[B3LYP-D4/C-PCM] first transition state in the aqueous cleavage of the Si-O bond of Si(CH3)3-OSiH3 (a cluster model of a low-k organosilicate) by HF, 3 further explicit waters, etchant at 1 mol/L, associative path; at this point: Si-F forms and 2 H transfers: Si–O(leaving group) distance = 1.821 Å, imaginary frequency magnitude = 152 cm⁻¹, r(Si–F, forming) = 2.046 Å, ∠(incoming group···central atom–leaving group) = 171 degrees